Calculated properties

When nitrogen substituting for oxygen in amorphous In2O3 (at an O site with original In–O bond lengths of 2.07, 2.08 and 2.14 Å) is calculated with r2SCAN meta-GGA (remark: a learned potential made the glass; not checked against measurements, and a related check on crystals missed; one site in one model), the (+1/−1) defect level above the top of the valence band is 1.11 eV.
We ran PBEsol ΔSCF on r2SCAN+rVV10 geometries on an F atom (in F2S, which has no bond to the surface; bonded to S; one of 2 alike) of reacted SF6 (split into F2S (with no bond to the surface) and 4 × F (on Ti)) on bare TiN(100) (coverage 0.86 per nm²) (remark: its lab check passed, but had no case like this; other products may be lower; a charge-transfer final state, so the main line may lie higher) and found that its BE(F 1s) relative to the Fermi edge with single-line experimental calibration is 686.03 eV.
When a Cl atom (bonded to 3 W of the surface; one of 2 alike) of reacted WCl5 (split into Cl3W (on W) and 2 × Cl (on W)) on bare W(110) surface (adsorption density 0.88 nm⁻²) is calculated with r2SCAN on r2SCAN+rVV10 geometries (remark: other products may be lower), the net Bader charge of the chlorine atom in the ground state is -0.62 e, the final-state partial charge on Cl from Bader analysis, including the charge of the core hole is -0.11 e and the core-hole-induced increase in the adsorbate's Bader electron count (overestimates CT) is 0.54.
When an antiparallel bilayer of GaSe-type AlS on H-MoTe2 sliding from AbA BaaB to AbA CbbC stacking (sites lettered from the bottom, anions in capitals, strained to a common lattice) is calculated with DFT-LDA (remark: not checked against measurements), the peak interlayer shear stress (out of AbA BaaB stacking) is 479 MPa.
When a C atom (in C4H10AlO; bonded to H, O and 2 C) of the adsorbed product of the step N-H* + AlMe2(OiPr) → N-AlMe(OiPr)* + CH4 on (0001) surface of β-Si3N4 with NH2 and NH coverages of 6.0 and 6.0 nm⁻² (adsorption density 0.67 nm⁻²) is calculated with HSE06 ΔSCF on r2SCAN+rVV10 geometries (remark: not checked against measurements; the product may have lower forms), the C 1s XPS chemical shift vs. C bonded to H, O and 2 C in gaseous dimethylaluminium isopropoxide is -1.69 eV.
We ran r2SCAN meta-GGA on an O atom (bonded to 1 In, 1 Ga and 1 Zn at 1.86 to 2.02 Å) in amorphous InGaZnO4 (defect-free, quenched sample 2) (remark: such values missed their lab check; a learned potential made the glass) and found that its ¹⁷O quadrupolar coupling constant C_Q is 5.10 MHz and its electric-field-gradient (EFG) asymmetry η is 0.63.
We ran ωB97M-V/C-PCM//B3LYP-D4 on Si-N bond breaking by H2O (HF-assisted, aqueous, Si3N4 cluster model SiF3-N(SiH3)2) (3 additional explicit waters, etchant concentration 1 mol/L, associative mechanism, alternative to the lowest-energy path located) (remark: this method missed its lab check; a structure keeps a stray imaginary mode; ωB97M-V's Si-N barriers are far below those from measured etch rates) and found that its Gibbs free energy barrier at 25 °C (largest rise from the reactants or any preceding minimum) is 69.9 kJ/mol.
When an O vacancy near the interface of orthorhombic Hf0.5Zr0.5O2(100) on amorphous SiO2 (1.8 Å into the orthorhombic Hf0.5Zr0.5O2 from interface 2, total charge +1, reaction: H in the O vacancy → the vacancy + H on a nearby anion) is calculated with HISS (remark: one path at one site in one model; an end point may not be fully relaxed; may include a change elsewhere in the stack; the path dips below its start; not checked against measurements), the forward energy barrier is 2.22 eV and the energy of the final state relative to the initial state is 1.11 eV.